Calculated properties

PBEsol ΔSCF on r2SCAN+rVV10 geometries predicts that a surface Ga atom (bonded to 4 O, and to N of the adsorbate; 0.6 Å below the adsorbate-free surface's top heavy atom) beside intact adsorbed Ta(NMe2)5 on amorphous InGaZnO4 with 6.9 OH per nm² (coverage 0.86 per nm²) (remark: its lab check passed, but had no case like this; one small patch, and a learned potential made the glass; the surface is metastable, as it has a lower form; at best metastable, as a reacted form is lower) has a ΔEB(Ga 2p3/2) relative to the substrate line of 0.12 eV.